Computed values

Q: What does PBEsol give for TiCuGe in P4/nmm, #129?
A: The ρ0λ within the basal plane is 14.02 10⁻¹⁶ Ω m², the ρ0 × λ (∥ c) is 11.24 10⁻¹⁶ Ω m², the ν_VRH is 0.284, the polycrystalline longitudinal sound velocity is 5.922 km s⁻¹, the vt (polycrystal) is 3.252 km s⁻¹ and the Debye temperature from elastic constants is 445.9 K.

Task: estimate the PBEsol result for TaMo2N in C2/m, #12 (with the lattice vectors of TaV2N).
Answer: density of states within about 0.2 eV of the Fermi energy 0.504 states/eV per atom and average electron speed at the Fermi level 5.523 10⁵ m/s

Q: What does r2SCAN+rVV10 give for CaNi2SiAs in I4mm?
A: The atomic volume is 15 Å^3/atom.

Q: What does HSE06 give for RaMgBiH in P3m1, #156 (remark: without LO-TO splitting)?
A: The maximum zone-center phonon frequency (no LO-TO splitting) is 1051 cm-1.

Task: estimate the LDA result for laitakarite (Bi4Se2S) (at 1.5 gigapascals).
Answer: density of states within about 0.2 eV of the Fermi energy 0.081 states/eV per atom

Q: What does r²SCAN give for Pb3CdSe4 in C2/m, #12 (-2.25% isotropic strain within the (010) plane)?
A: The a-axis lattice constant is 13.86 Å, the b is 4.374 Å, the unit cell dimension c is 7.280 Å, the theoretical density is 8.027 g/cm³, the average nearest-neighbor distance is 2.888 Å and the minimum first-shell distance around Pb is 2.936 Å.

Q: What does r2SCAN+rVV10 give for ZrSn3TeSe7 in Pm, #6?
A: The formation energy from the elements is -0.6 eV/atom.

Q: What does PBEsol give for hcp Au in P63/mmc?
A: The density of states within about 0.2 eV of the Fermi energy is 0.302 states/eV per atom and the average electron speed at the Fermi level is 12.35 10⁵ m/s.